Simulation summary

HSE06 gives Ge<sub>Al</sub> in aluminium antimonide (remark: this method missed its lab check) a most positive stable charge state of 1 e and a lowest thermodynamically stable charge state of -1 e.
LAK with a full core hole on r2SCAN geometries predicts that an O atom (neighbours Zn at 2.05 Å (which has 4 O), In at 2.13 Å (5 O), In at 2.13 Å (5 O), In at 2.14 Å (6 O); 2.67 Å from the defect) at an O vacancy (charge 0; the missing O was bonded to 3 In and 1 Zn; nearest metals Zn at 1.9 Å, In at 2.1 Å, In at 2.2 Å, In at 2.7 Å and Zn at 3.3 Å) in amorphous ternary oxide containing indium and zinc in a mole ratio of 1 to 1 (1 eV broadening applied, energy calibrant: measured ZnO peak) (remark: such values missed their lab check; a learned potential made the glass; the structure isn't a minimum in HSE06; it may ionize in a larger cell) has an oxygen K-edge XAS onset (0.25 Mb cross-section threshold) of 530.97 eV, a center of gravity of the O K-edge absorption from 528 to 548 eV of 538.27 eV, a 1st peak energy in O K-XANES (of 2 peaks) of 536.3 eV and an O K-edge photoabsorption peak location (no. 2 of 2) of 544.5 eV.
PBE0-D3(BJ) on r2SCAN+rVV10 geometries gives the reaction Si-O + H2 → Si-H + H-O of one molecule with one Si-O bond in carbon-doped oxide (SiCOH) with one CH3 per Si (amorphous Si<sub>22</sub>C<sub>22</sub>O<sub>33</sub>H<sub>66</sub> model) (one site picked for a low-lying TS, d(Si–O) = 1.63 Å, ∠Si–O–Si = 132°, attacked Si bound to 3 O + 1 C, leaving O to 2 Si) (remark: barely checked against measurements; the glass is a bond-switching model; probably about 0.2 eV too low, to judge by coupled cluster on molecules) a ΔE‡ (relative to the separated gas molecule and glass) of 2.39 eV and an activation energy relative to the molecule's lowest-energy state next to the bond of 2.51 eV.
LAK on r2SCAN geometries predicts that an In atom (bonded to 6 O; to 7 O without the defect; 3.04 Å from the defect) at interstitial H (charge -1; as H on metal; nearest metals In at 2.0 Å, In at 2.0 Å, In at 2.8 Å, In at 2.9 Å and In at 3.0 Å) in amorphous In-Ga-Zn oxide (In:Ga:Zn = 3:1:1) (remark: such values missed their lab check, which had only other elements; a learned potential made the glass; usually not the lowest form at this charge; includes a lasting rearrangement of the glass) has an indium-115 quadrupolar coupling C_Q of 142 MHz.
rev-vdW-DF2 gives Zn(iPr-amd) adsorbed on Cu(111) (iPr-amd: N,N'-diisopropylacetamidinate) a net adsorbate charge (Bader partitioning of the electron density) of 0.16 e, an adsorption-induced work function shift Δφ for a surface area of 1.41 nm² per adsorbate of -0.85 eV and a highest harmonic vibrational frequency of the adsorbate of 3054 cm-1.
r2SCAN-D4/SMD//B3LYP-D4 gives Si-N bond scission by aqueous H<sub>3</sub>PO<sub>4</sub> in Si(NH<sub>2</sub>)(OH)<sub>2</sub>-NH<sub>2</sub> (a model cluster for Si3N4) (3 added explicit waters, c(etchant) = 1 mol/L, along the associative path) (remark: this method missed its lab check; ωB97M-V's Si-N barriers are far below those from measured etch rates) an activation free energy at 25 °C (largest rise from the reactants or any earlier minimum) of 35.8 kJ/mol and a log10 of the Eyring rate constant per bond (s⁻¹) at 25 °C and 1 M etchant of 6.5.
r²SCAN gives the (201) symmetric tilt boundary about the [010] axis in rutile-phase SnO<sub>2</sub> (remark: may depend on the cell's size) a d<sub>min</sub>(O-O) of 2.44 Å, a minimum O-Sn distance of 1.99 Å and a d<sub>min</sub>(Sn-Sn) of 3.09 Å.
GGA-PBEsol predicts that Ca-Si co-doped wurtzite Al<sub>0.75</sub>Sc<sub>0.25</sub>N with 4.17% Ca and 4.17% Si on the cation sites (zero external stress, random alloy modelled by one Al<sub>32</sub>Sc<sub>12</sub>Si<sub>2</sub>Ca<sub>2</sub>N<sub>48</sub> SQS) (remark: the same calculation in HSE06 missed its lab check) has a calculated energy gap (counting any defect levels) of 2.89 eV.
r²SCAN gives an O atom (bonded to 4 In at 2.10 to 2.31 Å) in amorphous mixed oxide of indium, gallium and zinc in the atomic proportions 4:1:1 (no defects, quench #2) (remark: such values missed their lab check; a learned potential made the glass; the sign means little, as η is near 1) a ¹⁷O NMR quadrupolar coupling parameter C_Q of -2.38 MHz and an EFG asymmetry parameter η of 0.93.
GGA-PBEsol gives cation-codoped polar orthorhombic HfO<sub>2</sub> containing In (6.25% of cation sites) and Ta (6.25% of cation sites) (zero external stress, random alloy modelled by one Hf<sub>28</sub>In<sub>2</sub>Ta<sub>2</sub>O<sub>64</sub> SQS) (remark: not checked against measurements) an a-axis lattice parameter of 5.231 Å, a lattice constant b of 5.014 Å and a unit-cell dimension along the c axis of 5.045 Å.
r²SCAN predicts that one F atom captured by the Mo monovacancy in Mo<sub>3</sub>Al (Pm-3n, No. 223) (F neighbouring 1 Al and 2 Mo, vacancy creation included, F from HF precursor giving off H<sub>2</sub>, Mo removed to its elemental phase) (remark: not checked against measurements) has an E<sub>sol</sub> (no ZPE) of 4.12 eV and a heat of solution with zero-point correction of 4.05 eV.
LAK on r2SCAN geometries predicts that a Ga atom (neighbours O at 1.83, 1.86, 1.86 and 1.86 Å; nearest metal In at 2.99 Å; 4.88 Å from the defect) at an O vacancy (charge +1; the missing O was bonded to 2 In and 1 Ga; nearest metals In at 1.8 Å, Ga at 2.0 Å, Zn at 3.0 Å, In at 3.1 Å and Ga at 3.4 Å) in low-density amorphous InGaZnO<sub>4</sub> (4.75 g/cm³) (remark: a learned potential made the glass; this form is never the stable one in HSE06) has a s-orbital spin population in the atom's PAW sphere of 0.001 electrons, an α minus β p-electron population in the atom's PAW sphere of 0.002 electrons and a l = 2 spin population in the atom's PAW augmentation sphere of 0.001 electrons.